| formula | space group | system | theory | remark | result |
|---|---|---|---|---|---|
| BCl2(ads) → BCl(ads) + Cl(ads) on Ru(0001) at a B precoverage of 23.6 nm⁻² | - | A = 1.02 nm² | RPBE//rev-vdW-DF2 | the layer has a lower arrangement that the search missed; the barrier may be too high, as the path starts above the reactants' lowest state; the surface itself rearranges; the layer rearranges into a lower form than its reference; the search may have missed a lower arrangement of the layer | Ea from the adsorbed reactant 0.53 eV; transition-state energy relative to that on the clean surface, both referenced to the gas phase 0.49 eV |
| one Ru adatom on freestanding intact graphene with the in-plane lattice expanded by 6% biaxially | - | - | r2SCAN+rVV10 | this method missed its lab check | binding energy at the most stable site, relative to the free atom (positive = bound) 2.22 eV; relative energy of the permeation transition state (reference: isolated atom) 1.14 eV; energy of the Ru atom at its global minimum site, bulk Ru as reference 4.46 eV; relative energy of the pass-through transition state (zero: Ru atom in its bulk) 7.82 eV |
| single Ca atom on freestanding pristine monolayer 1H-WS2 | - | - | rev-vdW-DF2 on r2SCAN+rVV10 geometries | not checked against measurements; assumes that the spin changes freely | trans-sheet penetration energy barrier measured from the as-landed position 7.22 eV |
| Br-substituted Nb(110) (one host atom replaced in the top layer) | - | structural relaxation displaces bromine from the site | BEEF-vdW on rescaled rev-vdW-DF2 geometries | the same calculation in rev-vdW-DF2 missed its lab check on pure metals; metastable, as the impurity lies lower away from the site | E_sub (Br from HBr(g) − ½H2(g), Nb to Nb(s)) -1.41 eV; segregation energy relative to the equivalent site 4.6 Å below the surface (negative if this site is favored) -3.27 eV |
| a-In-Ga-O (cation ratio In:Ga = 1:5) | - | Ga atom (neighbours O at 1.83, 1.85, 1.88 and 1.90 Å; nearest metal Ga at 3.05 Å; 4.72 Å from the defect) at an O vacancy (charge +1; the missing O was bonded to 3 Ga; nearest metals Ga at 1.7 Å, Ga at 1.9 Å, Ga at 2.3 Å, In at 3.5 Å and Ga at 3.7 Å) | LAK on r2SCAN geometries | a learned potential made the glass; this form is never the stable one in HSE06 | s-orbital spin population in the atom's PAW sphere 0.002 electrons; α minus β p-electron population in the atom's PAW sphere 0.003 electrons; d contribution to the atomic spin moment inside the PAW sphere 0.001 electrons |
| free pair of neutral helium and gallium atoms | - | lowest potential curve found, separated-atom asymptote set to zero | scalar-relativistic PBE0 | not checked against measurements | interaction energy at a separation of 0.3 Å 523.4 eV; interaction energy at a separation of 0.35 Å 356.8 eV; interaction energy at a separation of 0.4 Å 254.2 eV; interaction energy at a separation of 0.45 Å 187.8 eV; interaction energy at a separation of 0.5 Å 142.6 eV; interaction energy at a separation of 0.6 Å 85.64 eV |
| SiCl4 adsorbed on fluorinated monoclinic ZrO2(001), with 7.5 bridging F per nm² | - | coverage 0.93 per nm², intact | rev-vdW-DF2//r2SCAN+rVV10 | not checked against measurements; at best metastable, as a reacted form is lower in r2SCAN+rVV10 | adsorbate binding energy Eb (more negative = stronger binding) -0.42 eV |
| cementite-type Pd3P | - | - | rev-vdW-DF2 | not checked against measurements; counts from a falsely ferromagnetic state of an element | harmonic Gibbs free energy of formation at 200 °C from solid Pd and black phosphorus -0.482 eV/atom; harmonic Gibbs free energy of formation at 300 °C from solid Pd and black phosphorus -0.485 eV/atom; harmonic Gibbs free energy of formation at 400 °C from solid Pd and black phosphorus -0.489 eV/atom |
| Cl/Al(110) with 8.9 Cl atoms nm⁻² adsorbed on the originally clean surface | - | cell area 0.90 nm² | rev-vdW-DF2//r2SCAN+rVV10 | a rebuilt layer, which a real surface needn't reach; r2SCAN+rVV10 missed its lab check on level shifts | electron work function 5.39 eV; work function change relative to the unmodified surface 1.13 eV |
| pristine TiN(100) | - | reaction AlHMe2 → C2H6Al* + H* (by C-H scission, with the H going to the surface's N; AlHMe2 = hydridodimethylaluminium), supercell area of 1.16 nm² | rev-vdW-DF2//r2SCAN+rVV10 | not checked against measurements | E(adsorbed products) − E(separated reactants) -0.80 eV |
| fluorinated rutile SnO2(110) surface with 4.7 terminal and 4.7 bridging F atoms per nm², in which 3.1 O atoms per nm² are then each replaced by 2 F | - | cell area 1.29 nm² | HSE06//r2SCAN+rVV10 | a rebuilt layer, which a real surface needn't reach; sensitive to the slab's thickness | E_VBM − E_vac for the upper half of the slab -11.78 eV; CBM of the slab's upper half vs. vacuum -8.45 eV |
| clean W(110) surface | - | reaction Hf(NEtMe)4 → C12H31HfN4* + H* (by C-H scission; Hf(NEtMe)4 = tetrakis(ethylmethylamido)hafnium) at a full inhibitor layer of acetic acid (bound by AcOH → C2H3O2* + ½ H2; 7.4 per nm²), less one molecule per cell,, 1.48 nm² slab cell, gas phase at 10 Pa | transition-state theory on optB88-vdW//r2SCAN+rVV10 | not checked against measurements; an unconfirmed saddle; with estimated vibrations | Arrhenius parameter Ea for the rate constant from the adsorbed state at 250 °C 1.88 eV; log10 of the forward rate constant from the adsorbed state (s⁻¹) at 250 °C -8.7; base-10 logarithm of the reverse rate coefficient in s⁻¹ at 250 °C 9.0; log10 of the reactive uptake coefficient at 250 °C -22.7 |
| free pair of neutral argon and nickel atoms | - | lowest-energy state found, zero impact parameter, as a function of c.m. collision energy | scalar-relativistic Hartree-Fock | not checked against measurements | minimum approach distance at an energy of 1 eV 2.441 angstrom; minimum approach distance at an energy of 3 eV 1.950 angstrom; minimum approach distance at an energy of 10 eV 1.536 angstrom; minimum approach distance at an energy of 30 eV 1.219 angstrom; minimum approach distance at an energy of 100 eV 0.912 angstrom; minimum approach distance at an energy of 300 eV 0.695 angstrom |
| cubic Mo | No. 229 | Ti_Mo | PBEsol + defect scattering theory | - | dρ_0/dc (c → 0) 0.653 μΩ cm per at.% |
| free pair of neutral rubidium and technetium atoms | - | lowest electronic state identified | scalar-relativistic r2SCAN | the basis may hold a barely bound electron too tightly | energy difference ΔE between the second-lowest and lowest electronic configurations found at a separation of 0.35 Å 0.34 eV |
| adsorbed layer of NH on Si-terminated C54-TiSi2(111) | - | A = 1.36 nm² | r2SCAN+rVV10//rev-vdW-DF2 | not checked against measurements; the surface itself rearranges | average formation energy per adsorbate with respect to NH3 and H2 gases, 2.2 adsorbates/nm² -0.51 eV; average formation energy per adsorbate with respect to NH3 and H2 gases, 4.4 adsorbates/nm² -0.47 eV; average formation energy per adsorbate with respect to NH3 and H2 gases, 11.0 adsorbates/nm² -0.50 eV; average formation energy per adsorbate with respect to NH3 and H2 gases, 13.2 adsorbates/nm² -0.53 eV; average formation energy per adsorbate with respect to NH3 and H2 gases, 15.4 adsorbates/nm² -0.52 eV; average formation energy per adsorbate with respect to NH3 and H2 gases, 16.1 adsorbates/nm² -0.51 eV |